Computed values

| compound | case | method | remark | result |
|---|---|---|---|---|
| a-SiO2 (4.1 OH/nm²) | hydridodimethylaluminium adsorbed on a full inhibitor layer of (dimethylamino)trimethylsilane (bound by SiMe3(NMe2) + H* → SiC3H9* + C2H7N; 2.8 per nm²), less one molecule per cell,, 1.45 nm² cell, gas at 10 Pa | transition-state theory on r²SCAN+rVV10 | not checked against measurements; one patch of a glass that a learned potential made; the slab has a lower form; with estimated vibrations | log10 θeq of the intact molecule at 250 °C, neglecting reactions -5.4 |
| a-HfO2 (6.7 OH/nm²) | reaction [C5H7O2]* + HfCpCl3 → Cl* + [C5H7O2]Hf(C5H5)Cl2* (HfCpCl3 = trichloro(cyclopentadienyl)hafnium) at a full inhibitor layer of acetylacetone (enol) (bound by Hacac + OH* → C5H7O2* + H2O; 3.3 per nm²), 1.19 nm² cell, gas at 10 Pa | transition-state theory on HSE06-D3(BJ)//r²SCAN+rVV10 | not checked against measurements; from a constrained structure, not a true saddle; in the adsorbed product the ligand only bridges to the surface; one patch of a glass that a learned potential made; the product can fall back, so it assumes a further step that takes 1 s; the true top may be higher; with estimated vibrations | log10 of net reaction events per site per second at 150 °C, disregarding competing reactions -11.3; log10 of net reaction events per site per second at 250 °C, disregarding competing reactions -11.4; log10 of net reaction events per site per second at 350 °C, disregarding competing reactions -12.0 |